HfAuAl (space group F-43m, No. 216) by PET-OMAD-S (machine-learned potential) => longitudinal speed of sound in a polycrystal 4.470 km/s, transverse speed of sound in a polycrystal 2.403 km/s, elastic Debye temperature 293.9 K
SnB2TiS6 (space group R-3, No. 148) by PBEsol (remark: without LO-TO splitting) => top optical phonon 814 cm⁻¹